According to r²SCAN, Se on Cu's site at the top of the slip by 1/6[11-2] on (111) in Cu in Fm-3m has a Bader charge on Se at the site closest to the fault plane of -0.54 e, a nearest-neighbour distance of Se at the site closest to the fault plane of 2.534 Å, a QTAIM charge of Se at a site remote from the fault of -0.54 e, a shortest interatomic distance to Se at a site far from the fault of 2.584 Å and a relaxation volume Ω_rel in the bulk-like region distant from the fault of 7.7 Å3.